[SevenNet-0 (machine-learned potential)] Ag4 Si1 Te6 Ti1 [Cm, #8]: formation energy = -0.2 eV/atom
[DFT (r2SCAN)] YbHg [Pm-3m], (110) surface, 10.4 Å film: mean distance to the nearest neighbour = 3.160 Å, distance between the film's outermost nuclei = 7.863 Å, shortest distance between two atoms = 3.148 Å
[DFT-PBEsol] Ag8In3 [C2/m], (110) surface, 3.7 Å film: surface energy = 1.0 J/m2
[HSE12s] Cr1 Ra1 S2 [P4/nmm, #129]: largest spin moment on one atom = 3.498 μB